At the LC-ωPBE-D3(BJ)/SMD//B3LYP-D4 level, Si–Si bond rupture in aqueous medium with HF2⁻ as the etching species (silicon represented by the cluster SiF3–Si(OH)3) (microsolvated by 3 extra waters, 1 mol/L etchant, associative route) (remark: this method missed its lab check; the change with temperature is unreliable) shows a log10(k_Eyring/s⁻¹) per bond at 80 °C with 1 mol/L etchant of 1.0.
At the r2SCAN-D4/SMD//B3LYP-D4 level, the attack of F⁻(aq) that cleaves the Ti–O linkage in TiF3–OSi(OH)3 (a molecular model of titanium silicate) (extra explicit waters: 3, etchant: 1 M, path: new group binds to the metal first) (remark: this method missed its lab check; the change with temperature is unreliable; the metal has fewer neighbors than in many solids, so may react far more easily than its film; the metal may hold too few waters; ωB97M-V's barriers on metals are below measured ones; forms with a further bridge, which can be much lower, were left out) shows a log10(k_Eyring/s⁻¹) per bond at 80 °C with 1 mol/L etchant of 7.5.